Calculations on a free-standing (10-10) slab, 0.47 nm thick, of Ru (ruthenium) (P6_3/mmc) (4-atomic-layer slab, Ru termination on both sides, each cut 0.78 Å above the adjacent layer, 300 K, current ∥ [0001]) with PBEsol + non-self-consistent spin-orbit coupling on rescaled r2SCAN geometries (remark: not checked against measurements) yield a ballistic conductance per width (Fermi level shifted by -0.2 eV) of 9.96 G₀/nm, a ballistic conductance per width (Fermi level shifted by -0.1 eV) of 9.32 G₀/nm, a ballistic conductance per width (Fermi level shifted by +0.1 eV) of 11.6 G₀/nm and a ballistic conductance per width (Fermi level shifted by +0.2 eV) of 9.50 G₀/nm.
With r2SCAN-D4//PBE0-D3(BJ), we obtain for the gas-phase reaction ZrI4 + NH3 → ZrI3(NH2) + HI (remark: not checked against measurements) a reaction enthalpy at 298 K of 68.4 kJ/mol.
Calculations on the reaction O-AlMeCl* + H2O → O-AlCl(OH)* + CH4 (co-reactant's ligand exchange; following O-H* + AlMe2Cl → O-AlMeCl* + CH4; the grafted Al is bonded to one O and one OH of the surface) on α-cristobalite SiO2(101) with 4.9 single silanols per nm² (1.63 nm² cell) with ωB97M-V//r2SCAN+rVV10 with a CCSD(T) cluster correction (remark: not checked against measurements) yield an adsorption energy before reaction (negative if bound) of -1.03 eV, a reaction energy (from the separated reactants to the separated products) of -1.46 eV, a reaction energy (from the separated reactants to the adsorbed products, before desorption) of -1.62 eV and a desorption energy of the gaseous product of 0.16 eV.
With r2SCAN on HSE06 geometries, we obtain for the C_{O} defect in B4 zinc oxide (charge 0, spin 1, about C1 symmetry, nucleus: Zn with 3 O at 1.95 to 1.99 Å and 1 C at 2.04 Å, 2.04 Å from the atom with the most spin) a quadrupole coupling eQVzz/h of ⁶⁷Zn of 8.29 MHz and a net spin on the atom (in its Voronoi cell) of 0.106 electrons.
With r2SCAN+rVV10, we obtain for SiCl2 on clean Mo(110) (coverage 0.89 × 10¹⁴ cm⁻², molecular state) (remark: at best metastable, as a reacted form is lower in r2SCAN+rVV10) a deformation energy of the surface of 0.13 eV, a deformation energy of the adsorbate of 0.25 eV, an interaction energy of the deformed adsorbate and surface of -3.85 eV, a nonlocal dispersion term of the adsorption energy of -0.43 eV, a zero-point energy change on adsorption of 0.03 eV and a highest harmonic wavenumber of the adsorbate of 428 cm-1.
With HSE06 ΔSCF on r2SCAN geometries, we obtain for a Ga atom (neighbours O at 1.85, 1.85 and 1.87 Å; H at 1.59 Å; nearest metal Ga at 3.03 Å; 1.59 Å from the defect) at an O vacancy holding two H (charge 0; as two H on metals; the missing O was bonded to 1 In and 2 Ga; nearest metals Ga at 2.0 Å, Ga at 2.0 Å, In at 2.4 Å, Zn at 2.9 Å and Zn at 3.0 Å) in amorphous InGaZnO4 (remark: not checked against measurements; a learned potential made the glass) a core-level Ga 2p binding-energy shift (relative to its element's mean in the defect-free film) of 0.15 eV.
Calculations on the gas-phase dissociative ionization e⁻ + TiFCl2 → TiCl2 + F⁺ + 2 e⁻ with B2GP-PLYP-D3(BJ)//ωB97X-D3(BJ) (remark: not checked against measurements) yield a thermochemical threshold energy at 0 K of 23.40 eV.
Calculations on the elementary step CH3O* → HCHO* + H* at the N/Ti-terminated (100) surface of TiN with harmonic transition-state theory on RPBE//rev-vdW-DF2 yield a log10 of the forward rate constant in s⁻¹ (200 °C) of -8.0, a log10 of the forward rate constant in s⁻¹ (300 °C) of -4.6, a log10 of the forward rate constant in s⁻¹ (400 °C) of -2.3 and a log10 of the backward rate constant in s⁻¹ (300 °C, per site at unit coverages) of 7.8.
Calculations on SiPh(OMe)3 adsorbed on Si(100)-(2×1), with one OH and one H on each dimer, and every OH on the same side of the row (coverage 0.42 × 10¹⁴ cm⁻², molecular state) with RPBE-D3//r2SCAN+rVV10 (remark: not checked against measurements) yield an adsorption energy (negative if bound) of -0.83 eV.
Calculations on an O atom (bonded to 3 In at 2.09 to 2.23 Å) in amorphous oxide with a metal composition of In:Ga:Zn = 2:1:2 (quenched structure 1, no defects) with LAK on r2SCAN geometries (remark: such values missed their lab check; a learned potential made the glass) yield a quadrupole coupling C_Q of ¹⁷O of 4.82 MHz.
Calculations on gaseous nBuNH2 (name: butylamine) with B2GP-PLYP-D3(BJ)//ωB97X-D3(BJ) yield a vertical ionization energy of 9.25 eV and an adiabatic ionization energy of 8.56 eV.
With r2SCAN ΔSCF, we obtain for O on N's site next to S on N's site in wurtzite AlN (P63mc) (charge 0, atom: Al with 1 O at 1.88 Å, 2 N at 1.93 to 1.94 Å, 1 S at 2.37 Å and 1 Al at 2.54 Å, 1.9 Å from the defect) (remark: such values missed their lab check, which had only other elements) a core-level Al 2p binding-energy shift (relative to the perfect crystal) of -0.70 eV, an initial-state part of the Al 2p shift (relative to the perfect crystal) of -0.30 eV and a final-state (screening) part of the Al 2p shift (relative to the perfect crystal) of -0.40 eV.
With ωB97M-V//ωB97X-D3(BJ), we obtain for the gas-phase dissociative electron attachment e⁻ + HfCl3(StBu) → HfCl2(StBu) + Cl⁻ (remark: not checked against measurements) a thermochemical threshold energy at 0 K of 1.73 eV.
Calculations on Hf-site vanadium in monoclinic hafnia (overall spin moment 2 μB when the defect charge is -1, 3 μB when it is -2) with HISS (remark: this method missed its lab check) yield a transition level above valence band (-1/-2) of 5.10 eV and a transition level below conduction band (-1/-2) of 1.48 eV.
Calculations on a single gas-phase pair of neutral Sr and In atoms (most stable electronic state found within the spin-unrestricted approach) with scalar-relativistic ωB97M-V (remark: unlike r2SCAN's) yield a net number of unpaired spins (0.4 Å apart) of 1, a net number of unpaired spins (0.6 Å apart) of 3, a net number of unpaired spins (1.6 Å apart) of 1 and a net number of unpaired spins (2.8 Å apart) of 1.
With B2GP-PLYP-D3(BJ)//ωB97X-D3(BJ), we obtain for the gas-phase dissociative electron attachment e⁻ + P(NMe2)3 → P(NMe2)2⁻ + NMe2 (remark: not checked against measurements) a thermochemical threshold energy at 0 K of 2.39 eV.
Calculations on gaseous RhCl(CO)2⁻ (doublet, anion of: dicarbonylchlororhodium) with ωB97X-D3(BJ) yield a Rh-Cl distance of 2.392 Å, a Rh-C distance (center to ligand) of 1.844 Å, a C-Rh-C angle of 93 degrees, a smallest C-Rh-Cl angle of 129 degrees and a largest C-Rh-Cl angle of 139 degrees.
With DLPNO-CCSD(T)/CBS//B3LYP-D4 plus ωB97M-V/SMD solvation, we obtain for the aqueous reaction H15FSi10 (SMILES F[SiH]1[SiH]2[SiH2][SiH]3[SiH2][SiH]([SiH2]2)[SiH2][SiH]1[SiH2]3) + H2O2 → H15FOSi10 (SMILES F[SiH]1O[SiH]2[SiH2][SiH]3[SiH2][SiH]([SiH2]2)[SiH2][SiH]1[SiH2]3) + H2O (undissociated molecules at 1 mol/L in pure water, no explicit solvent) (remark: checked against only a few measurements) a Gibbs energy of reaction at 25 °C of -506.0 kJ/mol.
With r2SCAN+rVV10, we obtain for the reaction B-N + NH3 → B-NH2 + H-N of one molecule with one B-N bond in amorphous sp²-bonded BN (at one 1.48 Å bond picked for a low transition state, with the attacked B bonded to 3 N, and the leaving N to 3 B at angles of 102° and 143° to the bond, in the product) (remark: the glass is a bond-switching model; other bonds change too) a distance from the attacked B to the leaving N of 3.46 Å, a distance from the attacked B to the molecule's N of 1.40 Å, a distance from the molecule's N to the transferred H of 3.38 Å and a distance from the leaving N to the transferred H of 1.02 Å.
With DD-PBE0, we obtain for N on O's site in amorphous In-Zn oxide (In:Zn = 1:3) (at an O site originally bonded to Zn at 1.95 Å, Zn at 2.00 Å, Zn at 2.03 Å, In at 2.05 Å, Fermi level at the conduction band minimum, against ½N2 and ½O2) (remark: a learned potential made the glass; not checked against measurements, and a related check on crystals missed; one site in one model) a formation energy (charge +1) of 5.68 eV and a formation energy (charge -1) of 3.58 eV.
With HSE06, we obtain for LuNiB4 (Pbam) (r2SCAN structure, axes c < a < b) a mean Fermi velocity of 4.86 ×10⁵ m/s.
With rev-vdW-DF2//r2SCAN+rVV10, we obtain for H2 adsorbed on amorphous WO3 with 4.1 OH per nm² (a model of tungsten's native oxide), carrying the product of Mo(CO)6 → Mo(CO)5* + CO (1.46 nm² surface unit cell) (remark: not checked against measurements; one patch of a glass that a learned potential made; the precursor's own reaction is doubtful) a molecular adsorption energy (negative if bound) of -0.11 eV.
With HSE06, we obtain for a vacancy of O next to a vacancy of Zr in monoclinic ZrO2 (P21/c) (charge -1, spin 1/2, on the O site with 3 Zr at a mean 2.09 Å, about C1 symmetry, nucleus: Zr with 7 O at 2.06 to 2.26 Å, 2.22 Å from the atom with the most spin) (remark: this charge is never the stable one; the isotropic part is numerically unsure by about 3 MHz; the isotropic part lacks core polarization) an isotropic ⁹¹Zr hyperfine coupling a of 12.2 MHz.
Calculations on the gas-phase reaction LaCp3(AsH3) → LaCp3 + AsH3 with ωB97M(2)//PBE0-D3(BJ) (remark: not checked against measurements) yield a bond dissociation enthalpy at 298 K of 44.8 kJ/mol.
Calculations on the yttrium gold germanide YAuGe (P6_3mc) (r2SCAN-relaxed structure) with HSE06 (remark: its Fermi surface is small, so slight doping could change this greatly) yield a mean Fermi velocity of 4.76 ×10⁵ m/s.
With r2SCAN ΔSCF on r2SCAN+rVV10 geometries, we obtain for an O atom (in C5O5W; bonded to C, and to Co of the surface; O-C 1.22 Å, O-surface Co 2.09 Å) of reacted W(CO)6 (split into C5O5W (on Co) and CO (on Co)) on adsorbate-free Co (0001) facet (surface coverage 1.19 nm⁻²) (remark: its lab check passed, but had no case like this; other products may be lower) a core-level O 1s binding energy (from the Fermi level, calibrated to one measured line) of 530.86 eV.
Calculations on the aqueous cleavage of the Si-Si bond of Si(AsH2)(SiH3)(OH)-SiH3 (a cluster model of silicon with arsenic) by HF (3 further explicit waters, etchant at 1 mol/L, associative path) with ωB97M-V/SMD//B3LYP-D4 (remark: this method missed its lab check) yield a Gibbs energy of the reactant complex relative to the separated reactants (25 °C) of 19.1 kJ/mol, a Gibbs energy of the first transition state relative to the separated reactants (Si-F forms and 2 H transfers, 25 °C) of 58.1 kJ/mol, a Gibbs energy of the intermediate relative to the separated reactants (adduct, 25 °C) of 46.1 kJ/mol, a Gibbs energy of the second transition state relative to the separated reactants (Si-Si breaks and 2 H transfers, 25 °C) of 94.4 kJ/mol and a Gibbs energy of the product complex relative to the separated reactants (25 °C) of -89.6 kJ/mol.
Calculations on interstitial H in amorphous Ga-Zn-O with an Ga/Zn atomic ratio of 1/5 (sample-averaged, E_F = CBM, ½H2 reference) with HSE06 (relaxed in HSE06) (remark: a learned potential made the glass; the activation energy is too high, to judge by measurements) yield a lowest formation energy plus long-range migration barrier (charge +1) of 0.46 eV.
Calculations on Zr3Al2 (P42/mnm) (r2SCAN structure) with r²SCAN yield a product ρλ of resistivity and mean free path (constant mean free path, along a) of 23.6 ×10⁻¹⁶ Ω m², a product ρλ of resistivity and mean free path (constant mean free path, along c) of 10.7 ×10⁻¹⁶ Ω m² and a product ρλ of resistivity and mean free path (constant mean free path, from the conductivity's mean over directions) of 16.9 ×10⁻¹⁶ Ω m².
With ωB97M-V//ωB97X-D3(BJ), we obtain for the gas-phase dissociation TiCl4(AsH3) → TiCl4 + AsH3 (remark: not checked against measurements) a bond dissociation energy at 0 K of 0.01 eV.
Calculations on an O atom (bonded to 1 In, 2 Ga and 1 Zn; 2.50 Å from the defect) at an O vacancy (charge +2; the missing O was bonded to 2 In, 1 Ga and 1 Zn; nearest metals Ga at 2.1 Å, In at 2.3 Å, Zn at 2.5 Å, In at 2.7 Å and Ga at 3.6 Å) in amorphous oxide with a metal composition of In:Ga:Zn = 1:3:2 with r²SCAN (remark: not checked against measurements; a learned potential made the glass; includes a lasting rearrangement of the glass; without the cell's charged background, about 0.2 eV higher per unit of positive charge; with the core hole its sign may differ) yield an initial-state O 1s binding-energy shift (relative to its element's mean in the defect-free film) of 0.85 eV and an initial-state O 1s binding-energy shift (relative to the same atom without the defect) of 0.22 eV.
Calculations on InAs (F-43m) with 6.25% of the In atoms replaced by Y (1.1×10²¹ cm⁻³) (ordered doping with neutral centers, lattice parameters constrained to undoped r2SCAN+rVV10 values, excluding spin-orbit coupling) with HSE06 on r2SCAN geometries (remark: not checked against measurements) yield a mean energy of the Y d level in the conduction band (above the valence band edge) of 2.90 eV, a bottom of the Y d level in the conduction band (above the valence band edge) of 2.90 eV, a top of the Y d level in the conduction band (above the valence band edge) of 2.90 eV, a filling of the Y d level in the conduction band of 0.0 % and a share on Y of the Y d level in the conduction band of 54 %.